When S0.58Si0.21Se0.21 glass is calculated with DFT (r2SCAN) (remark: a learned potential made the glass), the total dielectric constant (electronic + ionic) is 5.056.
We ran DFT (r2SCAN) on Si0.5Al0.25Ba0.25Ox glass (remark: a learned potential made the glass) and found that its total dielectric constant (electronic + ionic) is 7.508.
We ran DFT (r2SCAN) on Zr0.58Ta0.36Ti0.06Ox glass (remark: a learned potential made the glass) and found that its total dielectric constant (electronic + ionic) is 20.631.
We ran DFT (r2SCAN) on silicon aluminum oxynitride glass (Si0.52Al0.48O1.324N0.291) (remark: a learned potential made the glass) and found that its total dielectric constant (electronic + ionic) is 6.820.